Simulation summary

Q: What does HSE06 give for monoclinic AlGaIn2SbAs2P [Cm, No. 8]?
A: The theoretical band-gap energy is 0.7 eV.

Q: What does r²SCAN-L give for Ru3CuAl2 [P3m1] (on the lattice of Ag3CuAl2)?
A: The theoretical band-gap energy is 0.0 eV.

As measured, CoB (Pnma) has a band gap of 0 eV (a metal, no gap).
Q: What does HISS give for hexagonal cobalt monoboride [P6_3/mmc, No. 194]?
A: The theoretical band-gap energy is 0.0 eV.

Task: estimate the PBEsol result for trigonal Pb2MgSSe2 [P3m1, No. 156].
Answer: theoretical band-gap energy 0.2 eV

Q: What does PBEsol give for Ta2Os [P-3m1]?
A: The theoretical band-gap energy is 0.0 eV.

Q: What does HSE06 give for rhombohedral ScYO2 [R-3m, No. 166]?
A: The theoretical band-gap energy is 0.0 eV.

Q: What does optB86b-vdW give for tetragonal Pt2HfMgSr [I-4m2, No. 119]?
A: The theoretical band-gap energy is 0.0 eV.

Task: estimate the HSE06 result for rhombohedral CrV3Ti2 [R-3m, No. 166].
Answer: theoretical band-gap energy 0.0 eV

Q: What does HSEsol+SOC give for cubic AuNbTaHf [F-43m, No. 216]?
A: The theoretical band-gap energy is 0.0 eV.

Task: estimate the optB86b-vdW result for orthorhombic silicon(IV) sulfide [Ibam, No. 72] (external pressure of 6 GPa).
Answer: theoretical band-gap energy 2.1 eV

Q: What does HSE06 give for tetragonal CrWTa4 [P4/mmm, No. 123]?
A: The theoretical band-gap energy is 0.0 eV.

Q: What does HSE06 give for Ta2W2Mo [I4mm] (+2% uniaxial strain along [100])?
A: The theoretical band-gap energy is 0.0 eV.

Task: estimate the HSE06+D3(BJ) result for trigonal TaZr2Se4Te2 [P3m1, No. 156].
Answer: theoretical band-gap energy 0.0 eV

Q: What does r²SCAN give for RbF2 [I4/mmm] (+1% uniaxial strain along [100])?
A: The theoretical band-gap energy is 0.0 eV.

Task: estimate the GW (G0W0 from PBEsol) result for rhombohedral La2CdSiO6 [R-3, No. 148].
Answer: theoretical band-gap energy 5.6 eV

Task: estimate the r²SCAN result for orthorhombic GaRuAl [Cmcm, No. 63] (keeping the MgRuGa lattice).
Answer: theoretical band-gap energy 0.0 eV

Q: What does OFR2 give for monoclinic HfTlS2Cl [P2_1/m, No. 11] (under uniaxial strain of +3% in the [010] direction)?
A: The theoretical band-gap energy is 1.5 eV.

Task: estimate the HSE06+D3 result for monoclinic CdPSeS2 [C2/m, No. 12].
Answer: theoretical band-gap energy 2.6 eV

Q: What does OFR2 give for orthorhombic GeV3C3Sn [Amm2, No. 38]?
A: The theoretical band-gap energy is 0.0 eV.

Q: What does TPSSh give for tetragonal NbHf2LuO8 [I-4, No. 82]?
A: The theoretical band-gap energy is 4.5 eV.

Task: estimate the rVV10 result for rhombohedral zirconium(IV) telluride [R-3m, No. 166] (under uniaxial strain of -1.2% in the [11-20] direction).
Answer: theoretical band-gap energy 0.0 eV

Q: What does BLYP give for monoclinic In2Al2NP2As [Pm, No. 6]?
A: The theoretical band-gap energy is 0.0 eV.

Q: What does LAK give for orthorhombic TlRb2I3 [Immm, No. 71]?
A: The theoretical band-gap energy is 3.8 eV.

Task: estimate the HSE06 result for rhombohedral Al2ScYN4 [R3m, No. 160] (biaxially strained by -2.4% in the (10-10) plane).
Answer: theoretical band-gap energy 1.2 eV

Task: estimate the HSE06 result for BaFeRhP2 [I-4m2] (-0.5% uniaxial strain along [001]).
Answer: theoretical band-gap energy 0.0 eV

Q: What does HSE06 give for monoclinic Al3GaP3Sb [Cm, No. 8] (external pressure of 2 GPa)?
A: The theoretical band-gap energy is 1.1 eV.

Task: estimate the PBEsol+D3 result for monoclinic CdZn2BeSeTe3 [Pm, No. 6].
Answer: theoretical band-gap energy 0.9 eV

Q: What does r²SCAN give for monoclinic Ga2Si2O7 [C2/m, No. 12] (keeping the In2Si2O7 lattice)?
A: The theoretical band-gap energy is 2.7 eV.

Q: What does LDA give for tetragonal Na2Rb2SeTe [P4mm, No. 99] (keeping the Cs2Na2SeTe lattice)?
A: The theoretical band-gap energy is 1.4 eV.

Q: What does HSE06+D3 give for Al2TeSBr2 [P-1]?
A: The theoretical band-gap energy is 3.8 eV.

Experiment gives unstrained BN (h-BN, P63/mmc) a band gap of 5.97 eV (approximate).
Q: What does HSE06 give for w-boron nitride (biaxially strained by +1% in the (11-20) plane)?
A: The theoretical band-gap energy is 6.6 eV.

As measured, unstrained AuTi3 (A15, Pm-3n) has a band gap of 0 eV (a metal, no gap).
Q: What does r²SCAN give for tetragonal AuTi3 [P4/mmm, No. 123] (+2% biaxial strain in (001), no Poisson relaxation)?
A: The theoretical band-gap energy is 0.0 eV.